Computed values

orthorhombic HgCd₂O₃ (space group Imm2, orthorhombic) by HSE06 + SOC => intrinsic charge-carrier density (n_i, 300 K) 2.7e+16 cm⁻³, intrinsic charge-carrier density (n_i, 600 K) 1.4e+18 cm⁻³, intrinsic charge-carrier density (n_i, 900 K) 6.9e+18 cm⁻³
BaSr2Bi2 (space group P-3m1) by r2SCAN+rVV10 => F_vib(50 K) 13 meV/atom, F_vib(100 K) 3 meV/atom, F_vib(200 K) -33 meV/atom, F_vib(298 K) -81 meV/atom, F_vib(600 K) -272 meV/atom, F_vib(1000 K) -585 meV/atom